Calculated properties

Compound & Symmetry & System & Method & Remark & top zone-centre optical mode [1/cm] \\
\hline
BaCoCu2O4 & P4/mmm & - & PBEsol & without LO-TO splitting & 581 \\
Zr$_3$AgZn$_2$ & #123 & -1.6% biaxial strain in the (001) plane & r2SCAN & without LO-TO splitting & 189 \\